Calculated properties

r2SCAN+rVV10 gives (Y, Ta) co-doped anatase TiO2 (1 Y_Ti + 1 Ta_Ti in 8 f.u.) (most stable configuration found, fully relaxed cell, P1 symmetry) (remark: not checked against measurements) a shortest lattice constant of 3.785 Å, a middle lattice constant of 3.846 Å, a longest lattice constant of 10.096 Å, a volume per formula unit of 36.74 Å³ and a largest displacement from an ideal site of 0.55 Å. r2SCAN-D4//ωB97X-D3(BJ) gives the gas-phase ion-pair formation e⁻ + n-C4F9 → CF3CF2CF2CF⁺ (rearranged) + F⁻ + e⁻ (parent molecule: nonafluorobutyl radical) (remark: not checked against measurements) a thermochemical threshold energy at 0 K of 10.74 eV. ωB97M-V//ωB97X-D3(BJ) predicts that gaseous MoCp(CO) (name: carbonyl(cyclopentadienyl)molybdenum) (remark: a ground state's spin is unsure) has a Mo 4d share of the orbital emptied by vertical ionization of 72 %, a C 2p share of the orbital emptied by vertical ionization of 14 %, a O 2p share of the orbital emptied by vertical ionization of 10 % and a root-mean-square radius of the orbital emptied by vertical ionization of 1.7 Å. DFT-PBEsol gives vacancy-compensated Sr-doped Pca2₁ ZrO2, Sr on 3.12% of cation sites and vacancies on 1.56% of O sites ((111) film, ε_xx = ε_yy = -2%, single SQS cell (Zr31SrO63)) (remark: not checked against measurements) a lattice constant a of 5.222 Å, a lattice constant b of 5.021 Å and a lattice constant c of 5.062 Å. HSE06 on r2SCAN+rVV10 geometries gives a freestanding ZrO2 membrane with (110) faces and 6 cation layers, derived from the tetragonal P42/nmc polymorph (Miller indices refer to a 3.6 × 3.6 × 5.2 Å cell, 1 O per 26 Å² cell on each surface replaced by 2 Cl each) (remark: not checked against measurements; it may have no barrier to the lower form; only metastable; the k-mesh can miss a band edge) an ionisation energy (face with the higher vacuum level) of 8.35 eV, an ionisation energy (face with the lower vacuum level) of 8.33 eV, an electron affinity (face with the higher vacuum level) of 4.07 eV, an electron affinity (face with the lower vacuum level) of 4.05 eV and a theoretical band gap (counting any surface states) of 4.28 eV. transition-state theory on RPBE//r2SCAN+rVV10 gives the etch step (*N)ZrF3 + H2O(g) → *NH + ZrF3(OH)(g) (H2O breaking the last Zr-N back bond; once the site has reacted with 2 HF; Zr in place of the reacting Si atom; the site also has a dative bond to *NH2) on β-Si3N4(0001) with NH2 and NH coverages of 6.0 and 6.0 nm⁻² (in-plane cell area of 1.50 nm²) (remark: r2SCAN+rVV10 missed its lab check on barriers; the products lie above the transition state) a log10 of the rate of crossing the barrier in s⁻¹ (from the gas at 1 Torr, per free site, 25 °C) of -10.2, a log10 of the rate of crossing the barrier in s⁻¹ (from the gas at 1 Torr, per free site, 250 °C) of -5.3 and a log10 of the rate of crossing the barrier in s⁻¹ (from the gas at 1 Torr, per free site, 600 °C) of -2.7. optB88-vdW//rev-vdW-DF2 predicts that the elementary step Co(C2H4)Cl* + * → CoCl* + C2H4* on Co(0001) (remark: this method puts whole depositions too far uphill) has a reaction energy (each species adsorbed separately) of 0.24 eV. ωB97M-V//r2SCAN+rVV10 gives MgCp2 adsorbed on a free monolayer of MoS2 (coverage 0.72 per nm², intact) (remark: not checked against measurements) an adsorption energy (negative if bound) of -0.62 eV.